intermetallic Nb3WOs (space group R-3m, no. 166), O at an interstitial site / DFT (r2SCAN) / O binding energy (one added atom): 1.53 eV / relaxation volume Ω_rel of an interstitial oxygen atom: 8.8 Å³ / difference in total cell magnetic moment (with minus without one interstitial O atom): 0.00 Bohr magnetons
BaLaCuTiO6 (space group P4/mmm), (110) surface / DFT (r2SCAN) / surface formation energy: 1.35 J/m²
BeZnGeSiN4 (space group Pmc21, no. 26) / hybrid DFT (HSE06) / density of states effective mass for electrons m_de with the HSE06 hybrid functional: 0.34 m_0 / HSE06 Fermi surface complexity factor for electrons: 1 / HSE06 electron effective mass along the lightest direction: 0.33 m_0 / largest principal electron effective mass (HSE06): 0.39 m_0 / minimum vertical separation between the two lowest conduction bands near the CBM (HSE06): 1.33 eV / assured Fermi surface complexity factor for electrons from HSE06: 1
scandium iridium silicide (ScIr2Si2) (space group I4/mmm, no. 139), (103) surface / DFT (r2SCAN) / WF: 4.65 eV
Li3AlGeO5 (space group Pna21) / DFT (r2SCAN) / incompressibility: 85 GPa
potassium lanthanum cobalt germanide (KLaCo3Ge3) (space group P4/nmm, no. 129) / r2SCAN+rVV10 / incompressibility: 46 GPa
KMg2(BF4)F4 (space group P21/m) / DFT (r2SCAN) / density ρ: 2.57 g/cc / energy relative to competing phases: 81 meV/atom / atomisation energy per atom: 4.92 eV per atom
Nb3Ta2BaRbO9 (space group P4mm, no. 99) / DFT (r2SCAN) / volume per atom: 13.2 Å³/atom
BiAsO3 (space group P-1, no. 2) / DFT (r2SCAN) / formation energy per atom: -1.29 eV per atom
Zr3ScC3Br2 (space group P21/m, no. 11) / DFT (r2SCAN) / incompressibility: 58 GPa
IrSe2 (space group P-3m1), (0001) surface / DFT (r2SCAN) / surface formation energy: 0.24 J/m²
CrZr6Cl12 (space group R-3), neutral Cl vacancy, Cl-rich / r2SCAN+rVV10 / E_f: 4.68 eV